Simulation summary

compound	symmetry	case	method	remark	result
LaPd2Au	Pmma	(001) surface, 20.5 Å film	MACE-MPA-0 (machine-learned potential)	-	surface energy σ 0.78 J m-2
SrPd4In	No. 216	-	HSE06	-	bulk elastic modulus 100 GPa
HfFeGe	No. 129	-	r2SCAN	-	V/N 15.7 A^3/atom
Ir5Ge7	I4mm	neutral Ge vacancy (5-fold site), 36-atom cell, Ge-rich	HSE06	doubtful: it includes the strain energy of another functional's geometry	formation energy E_f 2.50 eV
La2VAsO8	I-4m2	-	HSE06	-	V/N 15.0 A^3/atom
BaGe2	No. 191	-	r2SCAN+D3(BJ)	doubtful	density of states within about 0.4 eV of the Fermi energy 0.504 states/eV per atom
Zn4Hf3SnO12	No. 2	-	MACE-MPA-0 (machine-learned potential)	-	bulk elastic modulus 173 GPa
H6PNO4	I-42d	Si substituting for N, 1 in 4	LDA	-	M_tot per cell 1 μB; largest local magnetic moment (spin contribution) 0.228 μB
Nb3AsP2	No. 43	(010) surface plane, film 14.3 angstroms in thickness	HSE06	-	EA 3.76 eV
IrCoGe4	No. 123	-	PBEsol	-	theoretical energy band gap 0.00 eV
MgZrPtAg	No. 216	(110) surface plane, film 9.3 angstroms in thickness	SevenNet-0 (machine-learned potential)	-	surface energy σ 0.97 J m-2
K2IrCl2Br4	No. 12	-	r2SCAN	-	formation enthalpy -1.28 eV atom⁻¹
Li4Sr4BiSb3	No. 107	-	r2SCAN+rVV10	-	m_h* (harmonic average over directions) 0.278 m₀
HfGe2	-	(100)-oriented slab, roughly 8 angstroms thick	r2SCAN	-	theoretical energy band gap 0.00 eV
Sr2AgZn	No. 123	-	SevenNet-l3i5 (machine-learned potential)	-	lowest ω_opt(Γ) (< 0 if imaginary) 57.10 cm-1
ZnAlGaSeTe3	No. 1	-	vdW-DF2	-	V/N 33.0 A^3/atom
SrY2Te4	No. 63	(110) surface plane, film 8.3 angstroms in thickness	HSE12	-	ionization energy 5.90 eV
CaInVF6	No. 149	neutral O interstitial, 27-atom host supercell	PBEsol+U	-	M_tot per cell 4 μB; largest local magnetic moment (spin contribution) 1.508 μB
Ge7C	No. 160	neutral C vacancy, biaxially strained by -1.6% in the (111) plane, cell of 32 atoms	LDA	-	density of states within about 0.4 eV of the Fermi energy 0.303 states/eV per atom
V2W3C2N3	No. 156	Mo at the W position (site 3 of 3), substituted fraction x = 1/12	r2SCAN	-	unit-cell parameter a 2.850 Å; lattice parameter c 13.76 Å; average nearest-neighbor distance at the 6-coordinate dopant site 2.173 Å; volumetric strain based on volume per atom -0.078 %
Hf4InGeN2	No. 187	neutral In vacancy, 32-atom host supercell	PBEsol	-	density of states within about 0.4 eV of the Fermi energy 0.429 states/eV per atom
BaPd5Au7	No. 5	neutral Au vacancy (next to 8 Au, 1 Ba and 5 Pd), 26-atom host supercell	HSE06	-	density of states within about 0.4 eV of the Fermi energy 0.330 states/eV per atom
MoGeO4	I41md	(110) surface, 6.8 Å film	MS1	-	theoretical energy band gap 1.02 eV
NaLiMnBr4	No. 82	-	vdW-DF-C09	-	net spin moment 0.71 μ_B/atom